Relaxed structures from a DFT study of S on Si's site at the Lomer edge dislocation in Si (Fd-3m)

They can include metastable forms and reference structures, such as a clean host or a free molecule. Learned potentials proposed many of the starting structures, and made any amorphous part.

The defect in the dipole's cell (SSi559), relaxed in r2SCAN:
560
Lattice="19.118 -19.3038 -1.9265 19.1181 19.3038 1.9234 0 0 15.3992" pbc="T T T"
Si 19.193 -17.246 -0.001
Si 21.211 -15.863 -0.001
Si 17.382 -15.84 -0.001
Si 15.896 -11.674 0
Si 19.629 -11.734 -0.001
Si 23.47 -11.729 -0.001
Si 12.122 -11.561 -0.002
Si 25.451 -10.365 -0.001
Si 10.194 -10.291 0.001
Si 14.047 -10.294 -0.001
Si 17.787 -10.31 0
Si 21.553 -10.34 -0.001
Si 8.277 -6.469 0.001
Si 12.119 -6.47 0
Si 15.833 -6.304 0
Si 19.548 -6.174 -0.001
Si 23.418 -6.15 -0.001
Si 27.37 -6.032 -0.001
Si 31.288 -6.046 -0.001
Si 10.198 -5.235 0.001
Si 6.494 -5.019 0.001
Si 13.903 -5.02 0
Si 17.587 -4.809 0
Si 21.418 -4.783 -0.001
Si 25.315 -4.726 -0.001
Si 33.344 -4.74 0
Si 29.343 -4.58 -0.001
Si 9.005 -1.241 0
Si 11.387 -1.243 0.001
Si 5.411 -0.762 0.001
Si 14.975 -0.761 0
Si 26.831 -0.803 -0.001
Si 1.54 -0.705 0.001
Si 18.837 -0.695 0
Si 35.901 -0.665 -0.002
Si 22.699 -0.569 0
Si 31.954 -0.553 -0.002
Si 18.848 -18.589 1.925
Si 17.576 -14.483 1.923
Si 21.393 -14.492 1.924
Si 19.529 -13.103 1.924
Si 23.394 -13.132 1.924
Si 15.824 -12.988 1.924
Si 10.195 -9.011 1.926
Si 14.052 -9.008 1.924
Si 17.792 -8.971 1.924
Si 21.559 -8.946 1.922
Si 25.456 -8.929 1.923
Si 29.318 -8.928 1.924
Si 8.265 -7.744 1.926
Si 12.128 -7.745 1.926
Si 15.896 -7.619 1.924
Si 23.479 -7.56 1.921
Si 19.639 -7.547 1.922
Si 27.385 -7.483 1.923
Si 10.199 -3.99 1.926
Si 6.587 -3.718 1.926
Si 13.813 -3.719 1.926
Si 17.404 -3.45 1.923
Si 21.267 -3.374 1.895
Si 25.229 -3.333 1.93
Si 33.476 -3.343 1.926
Si 8.51 -2.475 1.925
Si 11.889 -2.475 1.926
Si 4.99 -2.095 1.926
Si 15.41 -2.094 1.925
Si 19.214 -2.037 1.919
Si 23.146 -1.959 1.91
Si 27.195 -1.984 1.942
Si 35.575 -2.02 1.924
Si 31.584 -1.905 1.929
Si 7.936 1.898 1.925
Si 12.44 1.897 1.926
Si 3.935 2.025 1.926
Si 16.428 2.03 1.928
Si 20.255 2.077 1.936
Si 34.512 2.1 1.921
Si 27.602 2.408 1.891
Si 30.99 2.477 1.917
Si 10.188 3.113 1.926
Si 6.04 3.346 1.925
Si 14.329 3.349 1.927
Si 18.255 3.456 1.929
Si 22 3.553 1.946
Si 25.706 3.705 1.893
Si 32.913 3.724 1.923
Si 29.271 3.961 1.911
Si 8.257 7.485 1.925
Si 12.129 7.484 1.926
Si 16.032 7.575 1.927
Si 19.862 7.59 1.932
Si 23.609 7.635 1.927
Si 27.378 7.751 1.926
Si 10.195 8.927 1.926
Si 14.056 8.935 1.926
Si 17.942 8.974 1.928
Si 21.719 8.995 1.926
Si 25.456 9.016 1.925
Si 23.684 12.999 1.925
Si 16.115 13.14 1.926
Si 19.979 13.114 1.926
Si 18.116 14.502 1.925
Si 21.931 14.492 1.925
Si 29.382 -3.17 1.97
Si 23.957 2.244 1.977
Si 19.197 -17.245 3.849
Si 21.214 -15.862 3.849
Si 17.388 -15.838 3.849
Si 15.896 -11.674 3.849
Si 19.629 -11.734 3.848
Si 23.47 -11.728 3.848
Si 12.12 -11.564 3.844
Si 25.45 -10.365 3.848
Si 14.045 -10.296 3.847
Si 17.786 -10.31 3.848
Si 21.553 -10.338 3.847
Si 15.833 -6.305 3.849
Si 19.555 -6.164 3.836
Si 23.41 -6.159 3.847
Si 17.587 -4.808 3.847
Si 21.426 -4.767 3.83
Si 25.307 -4.745 3.846
Si 9.005 -1.241 3.85
Si 14.978 -0.762 3.849
Si 18.849 -0.701 3.848
Si 35.903 -0.663 3.848
Si 26.696 -0.576 3.812
Si 31.963 -0.545 3.849
Si 12.841 0.548 3.85
Si 16.781 0.676 3.849
Si 20.653 0.725 3.848
Si 24.529 0.759 3.796
Si 34.094 0.769 3.849
Si 28.12 1.236 3.849
Si 30.503 1.244 3.845
Si 25.595 5.005 3.836
Si 33.014 5.026 3.847
Si 29.298 5.218 3.835
Si 23.677 6.314 3.845
Si 27.382 6.46 3.84
Si 31.22 6.461 3.842
Si 20.312 17.254 3.85
Si 8.277 -6.47 3.851
Si 12.119 -6.471 3.851
Si 31.3 -6.067 3.867
Si 27.368 -6.046 3.854
Si 10.198 -5.236 3.851
Si 6.495 -5.019 3.851
Si 13.903 -5.021 3.85
Si 33.343 -4.741 3.852
Si 29.355 -4.621 3.873
Si 11.387 -1.243 3.851
Si 5.411 -0.762 3.851
Si 1.54 -0.705 3.851
Si 22.719 -0.662 3.851
Si 7.546 0.547 3.851
Si 3.603 0.672 3.851
Si 10.19 4.574 3.851
Si 6.167 4.744 3.85
Si 14.211 4.745 3.853
Si 18.096 4.821 3.857
Si 21.888 4.866 3.884
Si 8.229 6.038 3.851
Si 12.151 6.038 3.852
Si 16.099 6.176 3.854
Si 19.943 6.232 3.863
Si 21.724 10.328 3.852
Si 25.458 10.299 3.85
Si 14.062 10.367 3.852
Si 17.952 10.359 3.855
Si 16.036 11.741 3.853
Si 19.879 11.748 3.851
Si 23.615 11.687 3.85
Si 12.14 11.814 3.853
Si 22.121 15.848 3.85
Si 18.298 15.871 3.851
Si 24.105 2.107 5.748
Si 18.848 -18.589 5.775
Si 17.579 -14.481 5.774
Si 21.394 -14.491 5.774
Si 19.531 -13.101 5.774
Si 23.395 -13.131 5.773
Si 15.828 -12.985 5.776
Si 10.191 -9.02 5.775
Si 14.049 -9.012 5.774
Si 17.794 -8.967 5.77
Si 21.555 -8.947 5.773
Si 25.452 -8.932 5.775
Si 29.318 -8.931 5.777
Si 12.124 -7.751 5.775
Si 8.266 -7.746 5.776
Si 15.894 -7.621 5.774
Si 23.474 -7.562 5.772
Si 19.641 -7.54 5.765
Si 27.383 -7.488 5.776
Si 10.196 -3.99 5.775
Si 6.586 -3.717 5.775
Si 13.809 -3.719 5.775
Si 17.394 -3.453 5.773
Si 21.227 -3.422 5.771
Si 25.176 -3.347 5.77
Si 33.465 -3.34 5.774
Si 29.325 -3.124 5.772
Si 8.508 -2.474 5.775
Si 11.886 -2.476 5.776
Si 4.988 -2.095 5.776
Si 15.405 -2.095 5.774
Si 19.204 -2.046 5.773
Si 23.074 -2.015 5.774
Si 35.57 -2.017 5.773
Si 27.066 -1.899 5.764
Si 31.569 -1.895 5.774
Si 7.938 1.898 5.775
Si 12.448 1.897 5.775
Si 3.937 2.025 5.776
Si 16.448 2.026 5.775
Si 20.305 2.062 5.776
Si 34.52 2.103 5.773
Si 27.623 2.47 5.772
Si 31.001 2.478 5.772
Si 10.192 3.112 5.775
Si 6.042 3.346 5.775
Si 14.341 3.345 5.776
Si 18.287 3.442 5.775
Si 22.112 3.468 5.773
Si 25.705 3.721 5.771
Si 32.923 3.726 5.773
Si 29.308 3.989 5.772
Si 8.257 7.485 5.776
Si 12.13 7.484 5.776
Si 16.033 7.575 5.778
Si 19.866 7.585 5.787
Si 23.615 7.626 5.773
Si 27.374 7.737 5.768
Si 10.195 8.927 5.776
Si 14.056 8.935 5.778
Si 17.945 8.972 5.782
Si 21.724 8.989 5.774
Si 25.458 9.012 5.774
Si 29.307 9.005 5.77
Si 23.685 12.999 5.775
Si 16.114 13.142 5.777
Si 19.98 13.114 5.776
Si 18.116 14.501 5.776
Si 21.932 14.492 5.775
Si 19.197 -17.245 7.7
Si 21.214 -15.862 7.699
Si 17.388 -15.837 7.699
Si 15.9 -11.669 7.7
Si 19.629 -11.733 7.699
Si 23.468 -11.729 7.699
Si 12.122 -11.564 7.706
Si 25.449 -10.368 7.699
Si 14.046 -10.295 7.703
Si 17.791 -10.302 7.7
Si 21.551 -10.339 7.699
Si 8.276 -6.47 7.7
Si 12.116 -6.472 7.698
Si 15.83 -6.307 7.699
Si 19.539 -6.182 7.699
Si 23.403 -6.162 7.699
Si 27.358 -6.038 7.699
Si 31.282 -6.043 7.698
Si 10.197 -5.236 7.7
Si 6.494 -5.019 7.7
Si 13.9 -5.022 7.699
Si 17.582 -4.81 7.699
Si 21.405 -4.795 7.699
Si 25.298 -4.739 7.699
Si 33.337 -4.737 7.699
Si 29.321 -4.578 7.699
Si 9.005 -1.241 7.7
Si 11.387 -1.243 7.7
Si 5.411 -0.762 7.701
Si 14.979 -0.762 7.699
Si 1.54 -0.705 7.701
Si 18.852 -0.704 7.699
Si 22.729 -0.662 7.699
Si 35.904 -0.663 7.698
Si 26.673 -0.554 7.699
Si 31.961 -0.545 7.699
Si 7.546 0.547 7.7
Si 12.843 0.547 7.7
Si 3.603 0.672 7.701
Si 16.785 0.673 7.699
Si 20.661 0.716 7.699
Si 24.536 0.768 7.7
Si 34.095 0.769 7.698
Si 28.123 1.24 7.699
Si 30.505 1.246 7.699
Si 10.193 4.573 7.7
Si 6.168 4.744 7.7
Si 14.217 4.742 7.7
Si 18.11 4.812 7.698
Si 21.927 4.822 7.7
Si 25.606 5.022 7.699
Si 33.018 5.027 7.699
Si 29.311 5.234 7.699
Si 8.231 6.037 7.7
Si 12.155 6.035 7.7
Si 16.11 6.168 7.698
Si 19.972 6.202 7.7
Si 23.681 6.313 7.699
Si 27.391 6.469 7.699
Si 31.231 6.471 7.699
Si 21.728 10.325 7.699
Si 25.46 10.296 7.699
Si 14.066 10.36 7.708
Si 17.95 10.364 7.701
Si 16.034 11.743 7.702
Si 19.882 11.746 7.7
Si 23.617 11.685 7.699
Si 12.147 11.801 7.712
Si 22.119 15.849 7.7
Si 18.293 15.873 7.7
Si 20.309 17.255 7.699
Si 18.848 -18.59 9.624
Si 17.576 -14.482 9.625
Si 21.392 -14.492 9.624
Si 19.529 -13.101 9.625
Si 23.393 -13.131 9.624
Si 15.826 -12.985 9.624
Si 10.196 -9.011 9.624
Si 14.052 -9.007 9.626
Si 17.795 -8.967 9.63
Si 21.556 -8.947 9.625
Si 25.453 -8.932 9.623
Si 29.318 -8.932 9.62
Si 8.265 -7.744 9.625
Si 12.128 -7.745 9.625
Si 15.897 -7.618 9.626
Si 23.474 -7.562 9.625
Si 19.642 -7.539 9.633
Si 27.383 -7.488 9.621
Si 10.196 -3.99 9.625
Si 6.586 -3.718 9.625
Si 13.808 -3.72 9.624
Si 17.394 -3.454 9.625
Si 21.227 -3.423 9.626
Si 25.176 -3.346 9.627
Si 33.465 -3.34 9.624
Si 29.325 -3.124 9.626
Si 8.508 -2.475 9.625
Si 11.886 -2.476 9.625
Si 4.988 -2.095 9.626
Si 15.404 -2.095 9.624
Si 19.204 -2.046 9.626
Si 23.074 -2.015 9.624
Si 35.57 -2.017 9.623
Si 27.067 -1.899 9.633
Si 31.569 -1.895 9.624
Si 7.938 1.898 9.625
Si 12.448 1.897 9.625
Si 3.937 2.025 9.626
Si 16.448 2.026 9.624
Si 20.304 2.062 9.622
Si 34.52 2.103 9.623
Si 27.622 2.47 9.625
Si 31.001 2.477 9.627
Si 10.192 3.112 9.625
Si 6.042 3.346 9.625
Si 14.341 3.345 9.624
Si 18.286 3.443 9.623
Si 22.112 3.468 9.627
Si 25.705 3.721 9.627
Si 32.922 3.725 9.624
Si 29.308 3.988 9.626
Si 8.257 7.483 9.625
Si 12.131 7.48 9.624
Si 16.039 7.567 9.622
Si 19.867 7.585 9.612
Si 23.616 7.626 9.625
Si 27.375 7.738 9.63
Si 10.196 8.922 9.625
Si 14.065 8.922 9.624
Si 17.946 8.97 9.619
Si 21.725 8.988 9.624
Si 25.459 9.012 9.625
Si 29.308 9.005 9.627
Si 23.683 12.999 9.623
Si 16.11 13.144 9.625
Si 19.978 13.115 9.624
Si 18.113 14.502 9.624
Si 21.93 14.492 9.624
Si 24.105 2.107 9.652
Si 19.193 -17.246 11.55
Si 21.211 -15.863 11.549
Si 17.382 -15.84 11.55
Si 19.629 -11.733 11.55
Si 23.469 -11.728 11.549
Si 25.45 -10.365 11.549
Si 10.194 -10.291 11.549
Si 21.553 -10.338 11.55
Si 12.119 -6.469 11.55
Si 23.41 -6.159 11.55
Si 31.301 -6.068 11.53
Si 27.369 -6.046 11.543
Si 6.494 -5.019 11.55
Si 33.344 -4.743 11.545
Si 29.355 -4.621 11.525
Si 9.005 -1.241 11.55
Si 11.387 -1.243 11.55
Si 14.977 -0.762 11.549
Si 22.718 -0.661 11.548
Si 35.903 -0.664 11.548
Si 31.963 -0.545 11.549
Si 7.546 0.547 11.55
Si 12.841 0.548 11.55
Si 16.781 0.675 11.549
Si 20.652 0.725 11.55
Si 34.095 0.769 11.547
Si 28.12 1.236 11.548
Si 10.19 4.573 11.55
Si 14.211 4.744 11.548
Si 18.097 4.819 11.544
Si 21.888 4.866 11.516
Si 33.016 5.027 11.549
Si 12.151 6.036 11.549
Si 16.101 6.173 11.548
Si 19.943 6.231 11.536
Si 21.725 10.328 11.546
Si 25.458 10.299 11.548
Si 14.067 10.358 11.541
Si 17.953 10.358 11.545
Si 16.037 11.739 11.546
Si 19.88 11.748 11.548
Si 23.615 11.687 11.548
Si 12.147 11.801 11.538
Si 22.119 15.848 11.549
Si 18.293 15.872 11.549
Si 20.31 17.255 11.549
Si 15.896 -11.673 11.55
Si 12.123 -11.56 11.552
Si 14.047 -10.294 11.55
Si 17.787 -10.309 11.551
Si 8.277 -6.469 11.55
Si 15.834 -6.304 11.551
Si 19.555 -6.163 11.562
Si 10.198 -5.235 11.55
Si 13.904 -5.02 11.55
Si 17.588 -4.807 11.552
Si 21.427 -4.767 11.569
Si 25.307 -4.745 11.551
Si 5.411 -0.762 11.55
Si 1.54 -0.705 11.551
Si 18.848 -0.701 11.551
Si 26.696 -0.576 11.585
Si 3.603 0.671 11.55
Si 24.529 0.759 11.602
Si 30.502 1.244 11.553
Si 6.167 4.744 11.55
Si 25.596 5.005 11.561
Si 29.299 5.218 11.562
Si 8.229 6.037 11.55
Si 23.677 6.313 11.553
Si 27.382 6.46 11.558
Si 31.22 6.461 11.555
Si 29.382 -3.171 13.427
Si 23.957 2.243 13.423
Si 18.846 -18.591 13.474
Si 17.576 -14.482 13.474
Si 21.392 -14.492 13.474
Si 19.529 -13.103 13.474
Si 23.394 -13.132 13.473
Si 15.824 -12.988 13.474
Si 10.195 -9.01 13.475
Si 14.052 -9.008 13.475
Si 17.792 -8.971 13.475
Si 21.559 -8.946 13.475
Si 25.455 -8.929 13.474
Si 29.318 -8.929 13.473
Si 8.264 -7.743 13.475
Si 12.128 -7.745 13.475
Si 15.897 -7.619 13.475
Si 23.479 -7.56 13.476
Si 19.639 -7.547 13.476
Si 27.385 -7.483 13.474
Si 10.199 -3.989 13.475
Si 6.587 -3.718 13.475
Si 13.813 -3.717 13.475
Si 17.404 -3.449 13.476
Si 21.267 -3.373 13.503
Si 25.228 -3.332 13.467
Si 33.477 -3.345 13.471
Si 8.51 -2.475 13.475
Si 11.889 -2.475 13.475
Si 4.989 -2.095 13.475
Si 15.41 -2.093 13.475
Si 19.214 -2.036 13.48
Si 23.145 -1.958 13.489
Si 27.195 -1.984 13.455
Si 35.575 -2.02 13.472
Si 31.584 -1.906 13.468
Si 7.936 1.898 13.475
Si 12.44 1.897 13.474
Si 3.935 2.025 13.475
Si 16.428 2.029 13.472
Si 20.256 2.076 13.464
Si 34.512 2.1 13.475
Si 27.602 2.409 13.506
Si 30.991 2.478 13.48
Si 10.188 3.112 13.475
Si 6.04 3.346 13.475
Si 14.329 3.348 13.474
Si 18.256 3.454 13.472
Si 22 3.553 13.454
Si 25.706 3.705 13.505
Si 32.914 3.724 13.473
Si 29.271 3.961 13.486
Si 8.257 7.485 13.475
Si 12.129 7.484 13.474
Si 16.032 7.575 13.473
Si 19.862 7.589 13.467
Si 23.609 7.635 13.472
Si 27.378 7.751 13.472
Si 10.195 8.926 13.474
Si 14.055 8.935 13.473
Si 17.942 8.974 13.472
Si 21.719 8.995 13.472
Si 25.456 9.016 13.473
Si 23.684 12.999 13.473
Si 16.116 13.139 13.472
Si 19.979 13.114 13.473
Si 18.116 14.501 13.474
Si 21.931 14.492 13.474
Si 7.545 0.547 15.4
Si 12.839 0.549 15.4
Si 3.603 0.671 15.4
Si 16.773 0.684 15.4
Si 20.616 0.759 15.399
Si 34.088 0.762 15.397
S 24.199 1.11 15.399
Si 28.102 1.113 15.398
Si 30.494 1.236 15.398
Si 10.189 4.574 15.4
Si 6.167 4.744 15.4
Si 14.208 4.745 15.4
Si 18.092 4.822 15.399
Si 21.879 4.877 15.399
Si 25.6 5.043 15.399
Si 33.014 5.025 15.398
Si 29.301 5.226 15.398
Si 8.229 6.038 15.4
Si 12.149 6.038 15.4
Si 16.096 6.178 15.4
Si 19.936 6.239 15.399
Si 23.668 6.327 15.399
Si 27.393 6.48 15.399
Si 31.223 6.464 15.398
Si 21.724 10.328 15.399
Si 25.457 10.3 15.399
Si 14.062 10.367 15.399
Si 17.952 10.359 15.399
Si 16.036 11.741 15.399
Si 19.879 11.748 15.399
Si 23.614 11.687 15.399
Si 12.14 11.813 15.398
Si 22.121 15.848 15.399
Si 18.298 15.871 15.399
Si 20.312 17.254 15.399
